{"formula": "cubic ZrC(100)/tetragonal Co2B(101) junction", "xc": "r2SCAN+rVV10", "work of separation [J/m²]": 3.59, "shortest distance across [Å]": 1.66, "contact potential [eV]": -0.47}
{"formula": "TaIr contact on AlGaSb2(001)", "xc": "r2SCAN with HSE06 band edges", "remark": "this method failed its lab check", "electron barrier [eV]": 0.54, "hole barrier [eV]": 0.31}